DFT results

We ran HSE06 hybrid DFT on the trigonal Mg1 Pb2 S2 Se1(11-20) surface in P3m1 (4.1 Å thick film) and found that its theoretical minimum direct band gap is 3.268 eV.
When the (11-20) surface of In3GaAsSb3 in R3m (11.2 Å film) is calculated with r²SCAN+D3(BJ), the theoretical minimum direct band gap is 0.737 eV.
When a (010) film of CaZrO3 (about 10 Å thick (on the ordered crystal's own axes)) is calculated with HISS, the theoretical minimum direct band gap is 3.309 eV.
When cubic As1 Rh1 Ti1 in F-43m is calculated with SCAN+rVV10, the theoretical minimum direct band gap is 1.667 eV.
When the tetragonal Pb1 Se2 Sn1(100) surface in P4/nmm (8.7 Å thick film) is calculated with HSE06 hybrid DFT, the theoretical minimum direct band gap is 1.269 eV.
We ran HSE06 hybrid DFT on the tetragonal Ba2 F1 O3 Y1(100) surface in P4/nmm (8.7 Å thick film) and found that its theoretical minimum direct band gap is 3.780 eV.
We ran HSE06 hybrid DFT on the monoclinic Cd2 Pb1 Se4 Zn1(010) surface in Cm (10.6 Å thick film) and found that its theoretical minimum direct band gap is 1.825 eV.
We ran SOGGA on tetragonal Li2 Mg1 O4 Ti1 in I-4m2 and found that its theoretical minimum direct band gap is 1.946 eV.
When the monoclinic ordered RbCl0.8I0.2(100) surface in C2/m (20.5 Å thick film) is calculated with HSE12s, the theoretical minimum direct band gap is 4.003 eV.
In the lab, CaTiO3 (orthorhombic perovskite, Pnma) shows a smallest direct gap of 3.5 eV (Gamma-Gamma, approximate). We ran DFT (PBEsol) on CaTiO3 in R-3 and found that its theoretical minimum direct band gap is 3.731 eV.
We ran r²SCAN+D3(BJ)-ATM+SOC on a sheet of YSI in Pmmn (1 layer) and found that its theoretical minimum direct band gap is 3.146 eV.
When the tetragonal Mg1 Se4 Si1 Tl2(100) surface in I-42m (7.9 Å thick film) is calculated with LAK, the theoretical minimum direct band gap is 1.599 eV.
We ran DFT (PBEsol) on Ti6Ga2O in Fm-3m (remark: doubtful: the gap is so narrow that the bands may be crossed or inverted) and found that its theoretical minimum direct band gap is 0.158 eV.
When the (10-10) surface of CdHgS2 in R-3m (7.1 Å film) is calculated with HSEsol, the theoretical minimum direct band gap is 1.162 eV.
When Cs4RbCuSb2 in R-3m is calculated with DFT (PBEsol), the theoretical minimum direct band gap is 1.072 eV.
When a thin film exposing the (100) face of Al3 O6 Y1 (thickness ≈ 10 Å, indices referred to the ordered cell, Lu substituted for the outermost Al) is calculated with HISS, the theoretical minimum direct band gap is 1.938 eV.
When the hexagonal Se2 Te1 Zn3(10-10) surface in P63mc (3.5 Å thick film) is calculated with r2SCAN meta-GGA, the theoretical minimum direct band gap is 2.349 eV.
When the monoclinic ordered Sn0.4Ge0.6Te(010) surface in Cm (6.4 Å thick film) is calculated with HISS, the theoretical minimum direct band gap is 0.712 eV.
We ran HSE06 hybrid DFT on monoclinic ordered In0.4Al0.6N in C2 and found that its theoretical minimum direct band gap is 3.017 eV.
When the monoclinic dicalcium silicate(001) surface in C2/c (8.9 Å thick film) is calculated with HSE06 hybrid DFT, the theoretical minimum direct band gap is 5.452 eV.
We ran HSE06 hybrid DFT on the trigonal Cl6 Ge1 Rb1 Sc1(11-20) surface in P312 (10.0 Å thick film) and found that its theoretical minimum direct band gap is 4.450 eV.
We ran DFT-LDA on the (11-20) surface of RbLiPbCl6 in P312 (9.9 Å film) and found that its theoretical minimum direct band gap is 0.440 eV.
When the (001) surface of AuAsTe in C2/m (13.1 Å film) is calculated with HSE06 hybrid DFT (remark: doubtful), the theoretical minimum direct band gap is 1.191 eV.
When the (100) surface of BeHg2Te3 in Cmc21 (6.5 Å film) is calculated with HISS, the theoretical minimum direct band gap is 2.337 eV.